With r2SCAN+rVV10, we obtain for dihafnium sulfide (space group P6_3/mmc) a spectral bandwidth of optical hyperbolicity of 0.00 eV, a CIELAB chroma of 3, a L* of 76, a colour coordinate a* of 1, a b* of 3 and a minimum plasma frequency over polarization directions of 3.01 eV.